Simulation summary

Crystal  Symmetry  System  Method  Remark  Result
tetragonal Ni$_{9}$InSb$_{2}$  P4/mmm  Sn$_{\mathrm{In}}$ center, substitution level 1/4  r2SCAN+SOC  -  electronic density of states near the Fermi level (within about 0.4 eV) 0.640 states/eV per atom
monoclinic InSbTe$_{4}$(0 1 0)  C2/m  thickness t = 6.5 Å  PBEsol  -  mean nearest-neighbour distance 2.854 angstrom; film thickness measured between the outermost atomic centers 4.668 angstrom; minimum interatomic distance 2.754 angstrom
Mg6Pt5Ag  P2/m  (001) surface, 13.7 Å film  HISS  doubtful: it includes the strain energy of another functional's geometry  surface energy 1.31 J/m²
orthorhombic BeZn$_{2}$Te$_{3}$  Imm2  -  r2SCAN  -  volume 26.5 Å3/atom
tetragonal Mn$_{8}$Co  I4/mmm  -  r2SCAN  not the ground state; doubtful: the cells may be in different spin or electronic states, so their differences needn't come from the stated change  electronic density of states near the Fermi level (within about 0.2 eV) 1.470 states/eV per atom
B2 IrAl  -  Mg$_{\mathrm{Al}}$ center, substitution level 1/16  AM05  -  electronic density of states near the Fermi level (within about 0.4 eV) 0.229 states/eV per atom
tetragonal Y$_{8}$Sn$_{5}$Bi  I$\bar{4}$  -  HSE06  -  electronic density of states near the Fermi level (within about 0.4 eV) 0.605 states/eV per atom
rhombohedral MgCdHg$_{2}$Te$_{4}$  R3m  -  HSE06  -  ΔE$_{f}$ -0.55 eV atom⁻¹